Simulation summary

We ran hybrid DFT (HSE06) on a calcium-for-platinum substitution (Ca(Pt)) in platinum ditelluride (P-3m1) (1 of 18 replaced) (remark: doubtful) and found that its ΔE_sub is -0.73 eV.